Computed values

compound & space group & system & method & remark & result \\
\hline
4H-carborundum & P6_3mc & antisite Si on the C sublattice adjacent to vanadium incorporated on the Si sublattice, 4H polytype, charge +3, on the C site with 4 Si at 1.88 to 1.90 Å, atom: V with 5 C at 2.08 to 2.69 Å and 6 Si at 2.20 to 2.59 Å, part of the defect & r²SCAN ΔSCF & such values missed their lab check, which had only other elements & initial-state term of the V 2p core-level shift with respect to vanadium (V, not a vacancy) on an Si site at charge +1 -0.61 eV \\
monoclinic hafnium(IV) oxide & - & Al incorporated on the Hf sublattice adjacent to Si incorporated on the Hf sublattice, charge 0, spin 1/2, about C1 symmetry, nucleus: Hf with 7 O at 2.03 to 2.32 Å, 2.14 Å from the atom with the most spin & DD-PBE0 on HSE06 geometries & a lower, rearranged state exists; the isotropic part lacks core polarization & isotropic hyperfine coupling constant of ¹⁷⁷Hf -13.3 MHz; axial part (A∥ − A_iso)/2 of the ¹⁷⁷Hf hyperfine tensor -0.34 MHz \\
bare rutile TiO2(110) & - & ordered monolayer of the carboxylic acid C13H26O2 (R-COOH → RCOO* + H*, R = dodecyl, H* on a surface anion), 5.23 molecules per nm², 2 per cell & r²SCAN+rVV10 on rev-vdW-DF2 geometries & not checked against measurements; sensitive to the slab's thickness; not every molecule is bonded to the surface; protons moved, so the layer isn't quite the equation's product & per-molecule reaction energy ΔEr (from the uncoated surface and gaseous reactant, ΔEr < 0 favorable) -2.39 eV \\
α-aluminum(III) oxide & - & La incorporated on the Al sublattice adjacent to Y incorporated on the Al sublattice, charge +1, spin 1/2, about C1 symmetry, nucleus: O with 4 Al at 1.86 to 1.98 Å, 2.61 Å from the atom with the most spin & r²SCAN on HSE06 geometries & in a test radical the isotropic part was over 25% off the all-electron value & isotropic ¹⁷O HFCC -3.73 MHz; anisotropic ¹⁷O hyperfine coupling constant b (A∥ = a + 2b) -4.62 MHz \\
Rh(100) with adsorbed CH3CCHC & - & - & rev-vdW-DF2 & - & d_min(C–Rh), adsorbate C to surface Rh 1.92 Å; maximum C-C bond length within the adsorbate 1.50 Å; longest intra-adsorbate C-H bond length 1.11 Å \\
GaSe monolayer, free-standing, with one top-side Se point vacancy and one Zn atom & - & - & HSE06+rVV10 on r²SCAN+rVV10 geometries & the same calculation in r2SCAN+rVV10 missed its lab check; may not be converged; a lower state that displaces an atom of the sheet isn't counted & Eb at the lowest-energy site, relative to the free atom (positive = bound) 0.72 eV; energy change from an adatom on the pristine sheet to the most stable site -0.55 eV \\
CoAl (cobalt monoaluminide) & Pm-3m & in uniaxial strain normal to (100), lateral lattice held & r2SCAN & run without spin, though a magnetic state lies lower at the highest stress; past the first instability in r2SCAN & lowest phonon frequency at 30% tensile strain (small-supercell wavevectors, translational modes excluded, negative if imaginary) -0.72 THz; lowest phonon frequency at 45% tensile strain (small-supercell wavevectors, translational modes excluded, negative if imaginary) -2.77 THz \\
Si–O bond cleavage in Si(OH)3-OGe(OH)3 (a cluster model of SiGe oxide) by aqueous H2F3⁻ & - & 3 further explicit waters, etchant at 1 mol/L, associative path & ωB97M-V/SMD//B3LYP-D4 & this method missed its lab check & gas-phase electronic energy component of the Gibbs free energy of activation at 25 °C 24.4 kJ mol⁻¹; ΔΔG‡_solv (continuum model, 25 °C) 7.3 kJ mol⁻¹; ZPE contribution to ΔG‡ at 25 °C 3.9 kJ mol⁻¹; thermal correction to ΔH‡ at 25 °C (ZPE not included) -2.9 kJ mol⁻¹; activation entropy term −TΔS‡ at 25 °C 6.1 kJ mol⁻¹ \\
rutile GeO2 (P42/mnm) doped with Ti on 6.25% of the Ge sites (2.2×10²¹ cm⁻³) & - & periodic array of neutral dopants, at the undoped r2SCAN lattice, no spin-orbit coupling & LAK on r²SCAN geometries & not checked against measurements & calculated mean energy of the Ti d level in the gap (above the valence band edge) 2.93 eV; calculated bottom of the Ti d level in the gap (above the valence band edge) 2.86 eV; calculated top of the Ti d level in the gap (above the valence band edge) 2.98 eV; filling of the Ti d level in the gap 0.0 %; share on Ti of the Ti d level in the gap 86 % \\
GaAs (gallium monoarsenide) & - & Cu incorporated on the Ga sublattice adjacent to N incorporated on the As sublattice, in its lowest form at each charge & HSE06 & the spin is unsure & (0/-1) charge transition level above the VBM at -1.5% hydrostatic volume change 0.122 eV; (0/-1) charge transition level above the VBM at +1.5% hydrostatic volume change 0.125 eV; (0/-1) transition level above the valence band maximum under -2% biaxial (001) in-plane strain, for the lowest-energy orientation 0.001 eV; Fermi level above EV at which the stable charge state changes between 0 and -1, for the lowest-energy defect orientation at -1% strain under uniaxial stress along [110] 0.042 eV; Fermi level above EV at which the stable charge state changes between 0 and -1, for the lowest-energy defect orientation at +1% strain under uniaxial stress along [110] 0.098 eV \\
amorphous SiOCN containing 11 atomic percent hydrogen (modeled as Si40O40N18C10H14) & - & reaction Si-C + HBr → Si-Br + H-C of one molecule with one Si-C bond, at one 1.86 Å bond picked as typical, with the attacked Si bonded to 2 O, 1 N and 1 C, and the leaving C to 2 H and 2 Si at angles of 109°, 110° and 112° to the bond & r²SCAN+rVV10 & barely checked against measurements; the glass is a bond-switching model; probably about 0.2 eV too low, to judge by coupled cluster on molecules; the highest of 2 saddles; a higher saddle may lie on the way & E(TS) − E(free molecule) − E(empty glass) 1.44 eV; E_act with respect to the molecule's most favorable state next to the bond 2.04 eV \\
amorphous-phase InGaZnO4 & - & O atom (neighbours Ga at 1.96 Å (which has 3 O), Ga at 2.04 Å (5 O), In at 2.16 Å (5 O), Zn at 2.32 Å (5 O), Zn at 2.47 Å (4 O); 2.73 Å from the defect) at an O vacancy holding one H (charge 0; as H on metal; the missing O was bonded to 3 In and 1 Zn; nearest metals Zn at 1.8 Å, In at 2.2 Å, In at 2.4 Å, In at 2.6 Å and Zn at 3.0 Å) & r2SCAN & a learned potential made the glass; it may ionize in a larger cell; this form is never the stable one in HSE06 & site-projected s spin magnetisation (PAW sphere) 0.009 electrons; p component of the local spin magnetization in the PAW sphere 0.047 electrons \\
the reaction AlCl* → Al* + Cl* on Al-terminated NiAl(100) & - & - & rev-vdW-DF2 & - & d(Al–Cl) at the transition state for the bond being cleaved 3.07 Å; magnitude of the TS imaginary frequency with the slab atoms held fixed 61 1/cm; q_Bader(ads) at the TS -0.73 e; ΔE_ZPE‡ for the forward reaction -0.02 eV \\
amorphous HfO2/amorphous InGa3Zn2O8 heterostructure & - & added F atom (bonded to 1 Zn at 2.09 Å and 2 Hf at 2.19 to 2.52 Å; 0.2 Å into the amorphous HfO2 from the interface) at an O vacancy with added 2 F (charge 0; 1.4 Å into the amorphous HfO2 from the interface) in a stack & HSE06 ΔSCF & atoms' shifts narrowly missed their lab check; one small model of the interface; includes a wider rearrangement of the stack & core-level F 1s binding energy (on a scale that puts the mean O 1s line of the amorphous HfO2 at 531 eV, calibrated to one measured line of each element) 685.49 eV \\
zinc-blende boron nitride & - & Mg incorporated on the B sublattice adjacent to Si incorporated on the B sublattice, charge +1, spin 1/2, about Cs symmetry, nucleus: N with 3 B at 1.53 to 1.54 Å and 1 Mg at 1.84 Å, with the most spin & r²SCAN on HSE06 geometries & - & ¹⁴N quadrupole coupling constant e²qQ/h -0.23 MHz; site spin magnetisation (Voronoi-cell integration) 0.347 electrons \\
amorphous In-Zn oxide (In:Zn = 5:1) & - & In atom (bonded to 5 O at 2.09 to 2.24 Å), defect-free, quenched sample 7 & HSE06 on r²SCAN geometries & such values missed their lab check, which had only other elements; a learned potential made the glass & C_Q(¹¹⁵In) -159 MHz \\
a-InZnO (In:Zn = 1:5) & - & Zn atom (neighbours O at 1.96, 2.00 and 2.04 Å; H at 1.59 Å; nearest metal Zn at 2.72 Å; 1.59 Å from the defect) at an O vacancy with one H 3.5 Å away (charge -1; as H on metal; the missing O was bonded to 1 In and 3 Zn; the metals nearest to the vacant site are In at 1.6 Å, Zn at 1.9 Å, Zn at 2.6 Å, Zn at 2.6 Å and Zn at 3.0 Å) & HSE06 ΔSCF on r²SCAN geometries & not checked against measurements; a learned potential made the glass; metals trap two of the electrons, and in HSE06 such forms are almost never as stable as charge +1; includes a lasting rearrangement of the glass; without the cell's charged background, about 0.2 eV higher per unit of positive charge & XPS chemical shift ΔEb of the Zn 2p level relative to its mean in the defect-free film 0.07 eV \\
Ru (elemental ruthenium) & P6_3/mmc & Ar_i diffusion & r²SCAN+rVV10 on rescaled r²SCAN geometries & not checked against measurements; the small cell strains the interstitial, raising its energy; the small cell strains the saddle, raising its energy & 3D migration energy barrier Em without zero-point correction 1.05 eV; migration energy Em for three-dimensional diffusion including r2SCAN ZPE 1.03 eV \\
cubic dysprosium sesquioxide & - & Cu incorporated on the Dy sublattice, on the 8a site with 6 O neighbours at a mean 2.28 Å & r2SCAN & - & nearest-neighbor Cu-O distance (charge state -1) 2.09 Å; displacement of Cu from the lattice site in charge state -1 0.00 Å; nearest-neighbor Cu-O distance (charge state -2) 1.87 Å; displacement of Cu from the lattice site in charge state -2 1.16 Å \\
elementary step Co(CO)3(NO)* ⟶ Co(CO)2(NO)* + CO* on CoSi2(111) (Si termination) precovered with 2.7 N(CH3)2/nm² & - & 1.12 nm² cell & harmonic transition-state theory on optB88-vdW//rev-vdW-DF2 & the same calculation in rev-vdW-DF2 missed its lab check on clean surfaces' barriers; any barrier to entering the layer is left out; DFT didn't follow the whole path; may be too fast, as any rise to the separated fragments isn't counted & common logarithm of the reaction probability per surface collision from the gas phase at 300 °C, layer blocking not included -4.5 \\
H-Si(100) surface (2×1, 1 H on each dimer atom) & - & etch step (*Si)2(*SiH)SiH + H2O2(g) → (*Si)(*SiH)SiH(OH) + *Si(OH) (H2O2 breaking the Si-Si back bond; doped with As; As in place of a subsurface Si, two bonds from the site), 1.18 nm² cell & HSE06-D3(BJ)//r²SCAN+rVV10 & not checked against measurements; a state is metallic, and so sensitive to the k-mesh; for very heavy doping, and the dopant's effect is uncertain by about 0.1 eV; its electronic state is in doubt; other bonds change too & energy of reaction (infinitely separated reactants to product) -3.95 eV \\
the reaction Cu(Cp)* + H* → Cu* + CpH* on Al/Cu-terminated θ-CuAl2(101) & - & - & optB88-vdW//rev-vdW-DF2 & this method puts whole depositions too far uphill & ΔrE for separately adsorbed species 0.44 eV \\
ZrB2 (zirconium boride) & P6/mmm & Pt_i diffusion & optB86b-vdW on r²SCAN geometries & not checked against measurements; a lower path may be missing & migration barrier within the (001) plane 4.33 eV; upper limit on the migration energy for diffusion in all three dimensions 4.34 eV; activation energy for migration as a true interstitial, with no stop on a host atom's site 0.40 eV \\
intermediate in the aqueous oxidation of the Si-Si bond of Si(OH)2-Si on an edge of a ten-atom cage cut from silicon and capped with H, as on a (100) face (a cluster model of silicon) by H2O2 with NH3 & - & 3 further explicit waters, etchant at 1 mol/L, its parts already together, multistep oxidation; at this point: adduct & B3LYP-D4/C-PCM & - & d(Si–Si) for the bond to the leaving group 2.391 Å \\
gas-phase abstraction Si(CH3)3(N(CH3)2) + Br → Si(CH3)3(N(CH2)(CH3)) + HBr & - & - & collision-limit rate theory on PW6B95-D3(BJ)//ωB97X-D3(BJ) & no saddle was found, and the real rate may be far lower & log10 rate constant (upper bound, cm3 molecule-1 s-1, 100 °C, high-P limit) -9.6; log10 rate constant (upper bound, cm3 molecule-1 s-1, 200 °C, high-P limit) -9.5; log10 rate constant (upper bound, cm3 molecule-1 s-1, 300 °C, high-P limit) -9.4; log10 rate constant (upper bound, cm3 molecule-1 s-1, 400 °C, high-P limit) -9.4 \\
HCHO* → HCO* + H* on Si-terminated HfSi(210) (b < c < a) & - & - & harmonic transition-state theory on RPBE//rev-vdW-DF2 & - & lg(k_fwd/s⁻¹) at 200 °C 5.6; lg(k_fwd/s⁻¹) at 300 °C 7.0; lg(k_fwd/s⁻¹) at 400 °C 8.0; base-10 logarithm of the per-site reverse rate constant in s⁻¹ at 300 °C and unit coverages 8.8; common logarithm of the reaction probability per molecule striking the surface from the gas at 300 °C -0.4 \\
zircon (ZrSiO4) & - & Ni in an interstitial position, with the pure elements as reservoirs & rev-vdW-DF2 with HSE06 band edges & a lower state may be missing; not checked against measurements & formation energy for EF in the middle of the band gap 3.15 eV; equilibrium charge state for a mid-gap Fermi level 1 e \\
crystalline InGaZnO4 (R3m) at a substitutional Y doping level of 1.4×10²¹/cm³ (Zn-site fraction 11.1%) & - & crystal with Ga and Zn in separate layers, periodic array of neutral dopants, at the undoped r2SCAN lattice, no spin-orbit coupling & LAK on r²SCAN geometries & the same calculation in HSE06 missed its lab check & calculated bandgap shift of the undoped host with the same number of added electrons and a uniform compensating background 0.017 eV; absorption-edge upshift ΔE (undoped host + jellium, same electron concentration n) 1.343 eV; optical mass m_opt with the donors replaced by host atoms and jellium at the same free-electron count 0.465 m₀; unscreened plasma frequency of the undoped host with the same number of electrons in a jellium background 2.01 eV \\
a-GaZnO (Ga:Zn = 1:2) & - & O atom (bonded to 3 Ga; 2.98 Å from the defect) at an O vacancy (charge +2; the missing O was bonded to 1 Ga and 3 Zn; nearest metals Zn at 2.3 Å, Zn at 2.4 Å, Zn at 2.7 Å, Ga at 3.0 Å and Ga at 3.5 Å) & r2SCAN & such values missed their lab check; a learned potential made the glass & ¹⁷O quadrupole coupling C_Q (eQV_zz/h) 5.11 MHz; asymmetry ηQ of the quadrupole coupling tensor 0.35 \\
a-InZnO (In:Zn = 2:1) & - & H atom (of a hydroxyl; nearest O at 0.971 and 2.10 Å; its O has Zn at 2.03 Å (which has 5 O), Zn at 2.05 Å (4 O), Zn at 2.18 Å (6 O)) at interstitial H (charge -1; as a hydroxyl; nearest metals Zn at 2.4 Å, Zn at 2.5 Å, Zn at 2.5 Å, Zn at 2.6 Å and In at 3.0 Å) & HSE06 on r²SCAN geometries & such values missed their lab check, which had only other elements; a learned potential made the glass; it may ionize in a larger cell; metals trap two of the electrons, and in HSE06 such forms are almost never as stable as charge +1 & C_Q(²H) 0.281 MHz; asymmetry ηQ of the quadrupole coupling tensor 0.06 \\
ferroelectric o-phase (Pca21) HfO2 (111) layer between two grounded Ru (0001) contacts & - & 6 cation planes thick, hcp Ru strained to fit the film, abrupt single-domain model, polarization counted from cubic fluorite, with 1/2 O added for each outermost cation at its top interface, polarized toward the top interface & LDA on r²SCAN+rVV10 geometries & not checked against measurements & electric field across the film thickness (negative when opposing the polarisation) 3.4 MV/cm \\
reaction of F⁻ with SiH3-SiH3 in water breaking the Si-Si bond (cluster model of Si) & - & 4 further explicit waters, etchant at 1 mol/L, associative path & DLPNO-CCSD(T)/CBS//B3LYP-D4 plus ωB97M-V/SMD solvation & this method missed its lab check & free energy of the product complex with respect to the isolated reactants at 25 °C -33.6 kJ mol⁻¹ \\